Computed values

DFT-r2SCAN gives Ga₃IrTi₂ [P6₃/mmc] a Ti 3d PDOS per atom integrated over occupied states of 2.9, a titanium 3d band centre (filled states only, Fermi level at zero) of -1.90 eV, an Ir 5d PDOS per atom integrated over occupied states of 8.0, an iridium 5d band centre (filled states only, Fermi level at zero) of -3.41 eV, a Ga 4s PDOS per atom integrated over occupied states of 1.1 and a gallium 4s band centre (filled states only, Fermi level at zero) of -7.32 eV.
DFT-r2SCAN gives RhNiLaGe₂ [I4̄m2] a Rh 4d PDOS per atom integrated over occupied states of 8.3, a rhodium 4d band centre (filled states only, Fermi level at zero) of -2.94 eV, a Ge 4s PDOS per atom integrated over occupied states of 1.4, a germanium 4s band centre (filled states only, Fermi level at zero) of -9.18 eV, a Ge 4p PDOS per atom integrated over occupied states of 2.9 and a germanium 4p band centre (filled states only, Fermi level at zero) of -3.34 eV.
DFT-r2SCAN predicts that Zn₃Pd₄Y₂ [Cmce] has an Y 4d PDOS per atom integrated over occupied states of 2.1, an yttrium 4d band centre (filled states only, Fermi level at zero) of -2.67 eV, a Pd 4d PDOS per atom integrated over occupied states of 9.4, a palladium 4d band centre (filled states only, Fermi level at zero) of -3.37 eV, a Zn 3d PDOS per atom integrated over occupied states of 10 and a zinc 3d band centre (filled states only, Fermi level at zero) of -7.40 eV.
DFT-r2SCAN predicts that GaPt₄Y [Cmcm] has a Ga 4p PDOS per atom integrated over occupied states of 2.2 and a gallium 4p band centre (filled states only, Fermi level at zero) of -4.46 eV.
r²SCAN+rVV10 predicts that InAsSe₃S [P1] has a Se 4p PDOS per atom integrated over occupied states of 4.4, a normalized first moment of the occupied Se 4p projected density of states about the VBM of -2.11 eV, a S 3p PDOS per atom integrated over occupied states of 4.5 and a normalized first moment of the occupied S 3p projected density of states about the VBM of -2.48 eV.
DFT-r2SCAN gives Cr4GaC2As [P-6m2] a C 2p PDOS per atom integrated over occupied states of 3.3, a carbon 2p band centre (filled states only, Fermi level at zero) of -4.39 eV, an As 4s PDOS per atom integrated over occupied states of 1.6, an arsenic 4s band centre (filled states only, Fermi level at zero) of -11.70 eV, an As 4p PDOS per atom integrated over occupied states of 3.6 and an arsenic 4p band centre (filled states only, Fermi level at zero) of -4.05 eV.
DFT-r2SCAN predicts that NbNa₂CsO₄ [I4̄2m] has a Cs 5p PDOS per atom integrated over occupied states of 5.9, a normalized first moment of the occupied Cs 5p projected density of states about the VBM of -6.12 eV, a Nb 4d PDOS per atom integrated over occupied states of 2.7, a normalized first moment of the occupied Nb 4d projected density of states about the VBM of -2.27 eV, an O 2p PDOS per atom integrated over occupied states of 5.0 and a normalized first moment of the occupied O 2p projected density of states about the VBM of -1.15 eV.
r²SCAN+rVV10 predicts that CaC2O4·H2O [P21/c] has a H 1s PDOS per atom integrated over occupied states of 0.4, a normalized first moment of the occupied H 1s projected density of states about the VBM of -6.68 eV, a C 2p PDOS per atom integrated over occupied states of 1.9, a normalized first moment of the occupied C 2p projected density of states about the VBM of -6.05 eV, an O 2p PDOS per atom integrated over occupied states of 4.8 and a normalized first moment of the occupied O 2p projected density of states about the VBM of -3.09 eV.